- Mg3CdTe4 (P-43m): r²SCAN+rVV10 maximum phonon frequency 287 1/cm, highest zone-center longitudinal optical phonon frequency 287 1/cm, mean phonon frequency 146 1/cm, equivalent Debye temperature for the first phonon frequency moment 279 K, largest phonon band gap 80 1/cm, vibrational zero-point energy 27.1 meV atom⁻¹
- trigonal Nb<sub>2</sub>TiBa<sub>3</sub>O<sub>9</sub> (P-3m1): r²SCAN+U (remark: may be too low, without LO-TO splitting) maximum phonon frequency 660 1/cm
- cubic strontium indium oxide (Fd-3m): DFT-r2SCAN maximum phonon frequency 599 1/cm, mean phonon frequency 295 1/cm, equivalent Debye temperature for the first phonon frequency moment 567 K, largest phonon band gap 11 1/cm, vibrational zero-point energy 54.9 meV atom⁻¹, specific heat capacity at constant volume c<sub>V</sub> (T = 298 K) 0.378 kJ/(kg K)
- monoclinic TiNa<sub>2</sub>OS<sub>2</sub> (P2<sub>1</sub>/c): DFT-r2SCAN maximum phonon frequency 811 1/cm, mean phonon frequency 243 1/cm, equivalent Debye temperature for the first phonon frequency moment 465 K, largest phonon band gap 123 1/cm, vibrational zero-point energy 45.1 meV atom⁻¹, specific heat capacity at constant volume c<sub>V</sub> (T = 298 K) 0.747 kJ/(kg K)